crystal  system  theory  remark  result
supported W_6 cluster on a single layer of MoTe2  lowest form found, unreacted with the surface  PBEsol  the same calculation in r2SCAN+rVV10 missed its lab check; rests on an intact structure that is metastable against reacting with the surface  E_form per atom (vs. bulk metal) 3.24 eV; energy released per atom on forming the adsorbed cluster from free gas-phase atoms (positive if exothermic) 5.90 eV; E_frag (4 + 2 atoms, fragments adsorbed) 6.58 eV; E_frag (3 + 3 atoms, fragments adsorbed) 7.17 eV
Pd6 cluster adsorbed on clean TiN(100)  lowest form found, unreacted with the surface  r2SCAN+rVV10  this method missed its lab check; a larger cell may hold a lower, longer shape; this method wrongly makes the bulk metal magnetic  E_form per atom (vs. bulk metal) 0.86 eV
cluster of 2 Ir atoms on α-cristobalite SiO2(101) with 4.9 surface F per nm²  lowest form found, unreacted with the surface  PBEsol  the same calculation in r2SCAN+rVV10 missed its lab check; rests on an intact structure that is metastable against reacting with the surface  E_form per atom (vs. bulk metal) 5.34 eV; energy released per atom on forming the adsorbed cluster from free gas-phase atoms (positive if exothermic) 3.03 eV
Ru_2 supported on CH3-passivated Si(111), every top-layer Si atom capped by a single CH3  lowest form found, unreacted with the surface  PBEsol  the same calculation in r2SCAN+rVV10 missed its lab check; a much lower form may have been missed; rests on an intact structure that is metastable against reacting with the surface; the flat form isn't level  E_form per atom (vs. bulk metal) 5.35 eV; energy released per atom on forming the adsorbed cluster from free gas-phase atoms (positive if exothermic) 2.42 eV
Au ad-cluster of 5 atoms on a freestanding MoS2 sheet one layer thick, lacking one in 16 of its top S atoms  lowest form found, unreacted with the surface  rev-vdW-DF2  the same calculation in r2SCAN+rVV10 missed its lab check  E_form per atom (vs. bulk metal) 0.85 eV; energy released per atom on forming the adsorbed cluster from free gas-phase atoms (positive if exothermic) 2.52 eV
a 5-atom Ru cluster on bare monoclinic ZrO2(-111)  lowest form found, unreacted with the surface  rev-vdW-DF2  the same calculation in r2SCAN+rVV10 missed its lab check  E_form per atom (vs. bulk metal) 2.42 eV; energy released per atom on forming the adsorbed cluster from free gas-phase atoms (positive if exothermic) 4.74 eV; E_frag (3 + 2 atoms, fragments adsorbed) 3.49 eV
cluster of 6 Co atoms on the clean W termination of WC(0001)  lowest form found, unreacted with the surface  r2SCAN+rVV10  this method missed its lab check; a larger cell may hold a lower, longer shape; the reference is hcp Co, though this method puts fcc lower  E_form per atom (vs. bulk metal) 0.25 eV
Au_4 on ML 1T-HfS2  lowest form found, unreacted with the surface  r2SCAN+rVV10  this method missed its lab check  E_form per atom (vs. bulk metal) 1.49 eV; energy released per atom on forming the adsorbed cluster from free gas-phase atoms (positive if exothermic) 2.33 eV; E_frag (2 + 2 atoms, fragments adsorbed) 1.39 eV
supported Co_2 cluster on bare m-HfO2(-111)  lowest form found, unreacted with the surface  r2SCAN+rVV10  this method missed its lab check; the reference is hcp Co, though this method puts fcc lower  E_form per atom (vs. bulk metal) 2.15 eV
Pt_5 cluster on the clean distorted cubic TaN(100) surface  lowest form found, unreacted with the surface  r2SCAN+rVV10  this method missed its lab check; the slab's magnetism may be an artefact; a soft, vacancy-free slab, unlike the real crystal  E_form per atom (vs. bulk metal) 0.39 eV; energy released per atom on forming the adsorbed cluster from free gas-phase atoms (positive if exothermic) 5.72 eV
5-atom Cu cluster on Ge(100)-(2×1):H with one H on each dimer atom  lowest form found, unreacted with the surface  r2SCAN+rVV10  this method missed its lab check; rests on an intact structure that is metastable against reacting with the surface  E_form per atom (vs. bulk metal) 1.36 eV; energy released per atom on forming the adsorbed cluster from free gas-phase atoms (positive if exothermic) 2.77 eV; E_frag (3 + 2 atoms, fragments adsorbed) 1.33 eV
5-atom W cluster on the β-Si3N4(10-10) surface terminated by 4.5 NH2 and 4.5 NH per nm²  lowest form found, unreacted with the surface  rev-vdW-DF2  the same calculation in r2SCAN+rVV10 missed its lab check; rests on an intact structure that is metastable against reacting with the surface  E_form per atom (vs. bulk metal) 3.23 eV; energy released per atom on forming the adsorbed cluster from free gas-phase atoms (positive if exothermic) 5.51 eV; E_frag (3 + 2 atoms, fragments adsorbed) 6.31 eV
adsorbed Cu5 cluster on Si0.5Ge0.5(100)-(2×1) with the dangling bond of each surface dimer atom saturated by one H  lowest form found, unreacted with the surface  rev-vdW-DF2  the same calculation in r2SCAN+rVV10 missed its lab check; rests on an intact structure that is metastable against reacting with the surface  E_form per atom (vs. bulk metal) 1.19 eV; energy released per atom on forming the adsorbed cluster from free gas-phase atoms (positive if exothermic) 2.41 eV; E_frag (3 + 2 atoms, fragments adsorbed) 0.94 eV
a 6-atom Pd cluster on bare tetragonal W2N(001), of the β-Mo2N type  lowest form found, unreacted with the surface  RPBE  the same calculation in r2SCAN+rVV10 missed its lab check; this method wrongly makes the bulk metal magnetic; the surface is metastable, as it has a lower form; the flat form isn't level  E_form per atom (vs. bulk metal) -0.36 eV
W_4 on ML 1T-PtSe2  lowest form found, unreacted with the surface  r2SCAN+rVV10  this method missed its lab check; rests on an intact structure that is metastable against reacting with the surface  E_form per atom (vs. bulk metal) 3.68 eV; energy released per atom on forming the adsorbed cluster from free gas-phase atoms (positive if exothermic) 4.67 eV; E_frag (2 + 2 atoms, fragments adsorbed) 5.06 eV